According to DFT (r2SCAN), a Ga atom (bonded to 5 O; 3.32 Å from the defect) at an O vacancy (charge +2; the missing O was bonded to 3 Ga; nearest metals Ga at 1.6 Å, Ga at 2.1 Å, Ga at 2.2 Å, Ga at 3.1 Å and Ga at 3.3 Å) in amorphous Ga2O3 (remark: such values missed their lab check; a learned potential made the glass; includes a lasting rearrangement of the glass) has a nuclear quadrupole coupling constant C_Q of ⁷¹Ga of 26.7 MHz and a quadrupolar asymmetry of 0.49.

At the DFT (r2SCAN) level, an O atom (bonded to 1 In, 2 Ga and 1 Zn; 3.79 Å from the defect) at interstitial H (charge +1; as a hydroxyl; nearest metals Zn at 2.5 Å, In at 2.7 Å, Zn at 2.7 Å, In at 2.8 Å and Ga at 3.1 Å) in amorphous oxide with a metal composition of In:Ga:Zn = 2:3:1 (remark: such values missed their lab check; a learned potential made the glass; includes a lasting rearrangement of the glass) shows an electric quadrupole coupling constant C_Q of the O-17 nucleus of -1.12 MHz and a quadrupolar asymmetry of 0.46.

At the hybrid DFT (HSE06) level, a complex of substitutional chlorine on the oxygen site and substitutional aluminum on the zirconium site in monoclinic zirconium oxide (P21/c) (charge +1, spin 1/2, on the O site with 3 Zr at a mean 2.09 Å, about C1 symmetry, nucleus: Al with 5 O at 1.81 to 2.04 Å and 1 Cl at 2.31 Å, part of the defect, 3.16 Å from the atom with the most spin) (remark: this charge is never the stable one; the isotropic part lacks core polarization) shows an isotropic ²⁷Al HFCC of 0.97 MHz and an axial part b of the aluminum-27 hyperfine interaction (A∥ = A_iso + 2b) of 0.59 MHz.

At the PBEsol on r2SCAN geometries level, substitutional chromium on the ruthenium site in tetragonal Al3Ru2 (I4/mmm) (remark: not checked against measurements) shows a defect formation energy of dissolved Cr, chemical potentials fixed by bulk Cr and bulk Ru of 1.57 eV.

At the r2SCAN+rVV10 level, the reaction O-H* + SiH3(NiPr2) → O-SiH3* + HNiPr2 (first ligand exchange) on chlorinated α-Al2O3 (0001) surface with 5.1 terminal Cl and 5.1 bridging OH groups per square nanometre (periodic surface cell, 1.37 nm²) (remark: not checked against measurements) shows an adsorption energy prior to reaction, negative for binding of -0.33 eV, an energy of reaction between isolated reactants and isolated products of 0.44 eV and a ΔE_rxn from the separated reactants to the separated products, at the most favourable site found of 0.24 eV.

According to ωB97M-V/SMD//B3LYP-D4, the intermediate species in Mo–O bond rupture via H3PO4 attack on MoO2(OH)-OMoO2OH (a molecular model of MoO3) in aqueous medium (3 further explicit waters, etchant at 1 mol/L, a path on which the metal first binds the new group; at this point: with the bond whole and a new group other than water on the metal) has a Wiberg bond index of the Mo–O bond to the leaving group of 0.80.

At the r2SCAN on r2SCAN+rVV10 geometries level, the reaction Nb-O + HCl → Nb-Cl + H-O of one molecule with one Nb-O bond in a-Nb2O5 (lowest value found among bonds of this type) (remark: the same calculation in r2SCAN+rVV10 missed its lab check on reaction energies; a learned potential made the glass; the search is unsure in glasses with a metal; the attacked bond doesn't fully break) shows an energy of reaction from the separated gas molecule and glass, negative when energetically favored of -0.85 eV.

At the HSE06 on r2SCAN+rVV10 geometries level, zinc blende AlN with B on 8.33% of the cation sites and Y on 8.33% of the cation sites (stress-free, one quasi-random Al40B4Y4N48 cell) (remark: this method missed its lab check) shows a calculated band gap (counting any defect levels) of 3.98 eV.

At the DFT (r2SCAN) level, Ni at the Σ5 (310)[001] symmetric tilt grain boundary in fcc Al (one solute atom per 1.01 nm²) (remark: only its sign was checked against measurements; may depend on the cell's size) shows a free-surface minus interface segregation energy per solute atom (Rice-Wang, negative = embrittling), with the most stable site on either fracture surface of 0.77 eV and a change in work of separation per unit area (solute at its most stable site on either fracture surface) of 0.12 J/m^2.

According to r2SCAN + T-matrix and Boltzmann transport, substitutional carbon on the selenium site in zinc(II) selenide (defect charge -2, conc. 1E20 cm-3, temp. 300 K, relaxation-time approx., w/o free-carrier scattering) (remark: this method missed its lab check on dopants that give free carriers; the defect's scattering is probably a little low) has a cut-off frequency below which phonon modes account for 50% of the lattice heat conduction of 1.2 THz and a Λph at 50% cumulative κph of 160 nm.

At the ωB97M-V/SMD//B3LYP-D4 level, Si-H bond cleavage in SiH(SiH3)(OH)-H (Si cluster model) by aqueous F⁻ (explicit solvation by 3 further H2O, 1 mol dm⁻³ etchant, by an associative mechanism) (remark: this method missed its lab check) shows a ΔG‡ component at 25 °C from the electronic energy in vacuum of -54.0 kJ mol⁻¹, a continuum solvation contribution to ΔG‡ at 25 °C of 78.5 kJ mol⁻¹, a ZPE contribution to ΔG‡ at 25 °C of 1.2 kJ mol⁻¹, a thermal enthalpy contribution to the Gibbs free energy of activation at 25 °C of -5.7 kJ mol⁻¹ and an entropy term (-TΔS) of the free energy barrier at 25 °C of 64.9 kJ mol⁻¹.

At the ωB97X-D3(BJ) level, the gas-phase ligand exchange Ti(N(CH3)2)2Cl2 + Zn(C2H5)2 → Ti(N(CH3)2)2(C2H5)Cl + Zn(C2H5)Cl shows a bond length r(Ti–Cl) (reactant 1, reacting bond) of 2.23 Å, a MBO(Ti–Cl) for the reacting bond in the first reactant of 1.03, a first reactant's Hirshfeld charge on titanium of 0.45 e, a r(Zn-C) for the reacting bond of reactant 2 of 1.96 Å, a Mayer bond order of the reacting Zn-C bond in the second reactant of 0.97 and a zinc partial charge in reactant 2 (Hirshfeld scheme) of 0.48 e.